{"compound": "reaction dmpd* + O* → CH3C(CH)CHC(CH2)CH3* + OH* on Ru(0001)", "system": "dmpd: 2,4-dimethylpentadienyl", "method": "harmonic transition-state theory on RPBE//rev-vdW-DF2", "log10 of the forward rate constant in s⁻¹ (200 °C, per site at unit coverages)": -1.5, "log10 of the forward rate constant in s⁻¹ (300 °C, per site at unit coverages)": 1.1, "log10 of the forward rate constant in s⁻¹ (400 °C, per site at unit coverages)": 2.9, "log10 of the backward rate constant in s⁻¹ (300 °C, per site at unit coverages)": 3.1}